DFT results

formula & system & method & remark & initial-state ΔBE(Ga 1s) vs. the Ga mean in the defect-free film [eV] & defect-induced initial-state shift in the Ga 1s binding energy of the same atom [eV] \\
\hline
amorphous Ga-Zn oxide (Ga:Zn = 5:1) & Ga atom (bonded to 5 O; 3.67 Å from the defect) at an O vacancy holding one H (charge +1; as H on metal; the missing O was bonded to 3 Ga; nearest metals Ga at 1.6 Å, Ga at 1.9 Å, Ga at 2.3 Å, Ga at 3.2 Å and Ga at 3.6 Å) & r²SCAN & not checked against measurements; a learned potential made the glass; includes a lasting rearrangement of the glass; without the cell's charged background, about 0.2 eV higher per unit of positive charge; with the core hole its sign may differ & 0.02 & 0.34 \\
amorphous In-Ga-Zn oxide (In:Ga:Zn = 1:4:1) & Ga atom (bonded to 4 O; 3.82 Å from the defect) at an O vacancy (charge 0; the missing O was bonded to 1 In, 1 Ga and 1 Zn; nearest metals Ga at 1.5 Å, In at 1.8 Å, Zn at 2.5 Å, Ga at 3.3 Å and Ga at 3.5 Å) & r²SCAN & not checked against measurements; a learned potential made the glass; with the core hole its sign may differ & -0.11 & -0.21 \\
amorphous In-Ga oxide (In:Ga = 1:5) & Ga atom (bonded to 5 O; to 4 O without the defect; 2.63 Å from the defect) at interstitial H (charge +1; as a hydroxyl; nearest metals Ga at 2.5 Å, Ga at 2.6 Å, In at 2.8 Å, Ga at 2.8 Å and Ga at 2.8 Å) & r²SCAN & not checked against measurements; a learned potential made the glass; includes a lasting rearrangement of the glass; without the cell's charged background, about 0.2 eV higher per unit of positive charge; with the core hole its sign may differ & 0.15 & -0.10 \\